DFT results

Formula & Case & Method & Remark & Result \\
\hline
amorphous indium gallium oxide with an atomic In:Ga ratio of 1:1 & In atom (bonded to 5 O; 3.00 Å from the defect) at an O vacancy holding two H (charge +2; as one H on metal and a hydroxyl; the missing O was bonded to 2 In and 1 Ga; nearest metals Ga at 1.8 Å, In at 2.3 Å, In at 2.9 Å, In at 3.7 Å and Ga at 3.7 Å) & DFT-r2SCAN & not checked against measurements; a learned potential made the glass; without the cell's charged background, about 0.2 eV higher per unit of positive charge; with the core hole its sign may differ & In 1s XPS binding energy shift (initial-state approximation) referenced to the mean of all In sites in the defect-free film 0.17 eV; In 1s binding energy shift in the initial-state approximation, relative to the same atom without the defect 0.20 eV \\
2H-AlN & substitutional Cr on the Al site, charge 0, spin 3/2, about Cs symmetry, nucleus: Al with 4 N at 1.85 to 1.90 Å, 3.15 Å from the atom with the most spin, mean of 2 alike & PBEsol on HSE06 geometries & - & ²⁷Al quadrupolar coupling constant 1.90 MHz; site spin magnetisation (Voronoi-cell integration) 0.020 electrons \\